Crystal  Method  Remark  Result
crystalline Zr3Sc on amorphous Al2O3 with 7 O/nm² between them  r²SCAN with HSE06 band edges  a learned potential made the glass; doubtful  E$_F$ − E$_v$ at the interface 4.943 eV
V$_2$O$_5$(001) [P2$_1$/m]/InN(0001)A [P6$_3$mc] junction  r²SCAN+rVV10 with HSE06 band edges  -  valence band offset ΔE$_v$ (positive if lower in InN) -1.10 eV; conduction band offset ΔE$_c$ (positive if lower in InN) 1.05 eV
ZrO$_2$(001) [P4$_2$/nmc]/SiO$_2$(001) [P4$_1$2$_1$2] junction  r²SCAN+rVV10 with HSE06 band edges  -  valence band offset ΔE$_v$ (positive if lower in SiO$_2$) 0.66 eV; conduction band offset ΔE$_c$ (positive if lower in SiO$_2$) -1.20 eV
CdSiAs$_2$(110) [I-42d] grown on AlGaAs$_2$(112) [P-4m2] [zincblende (110)], fit 3  r²SCAN+rVV10  -  ideal work of separation 1.57 J m⁻²; shortest interfacial contact distance 2.40 Å; dipole at the interface -0.09 eV